DFT (PBEsol) gives the band of the antisymmetric N-H stretch of NH2 bonded to Si (2 modes per cell) at the reacting site after the step N-H* + HfCl4 → N-HfCl3* + HCl on Si(100)-(2×1), with one NH2 and one H on each dimer, and every NH2 on the same side of the row (1.2 nm² cell) (remark: the product may have lower forms) a harmonic wavenumber (intensity-weighted mean) of 3504 cm-1.
rev-vdW-DF2 gives the band of the symmetric C-H stretch of CH2 bonded to C and N (mixed with the symmetric C-H stretch of CH3 bonded to N; 2 modes per cell) at the reacting site before the step O-H* + O-Hf(NEtMe)3* → (O)2Hf(NEtMe)2* + HNEtMe (earlier: Hf(NEtMe)4 binds at O-H and loses NEtMe as HNEtMe) on amorphous SiO2 with a surface OH density of 4.1 nm⁻² (supercell cross-section 1.5 nm²) (remark: such values missed their lab check in r2SCAN+rVV10; one small patch, and a learned potential made the glass) a harmonic wavenumber (intensity-weighted mean) of 2856 cm-1.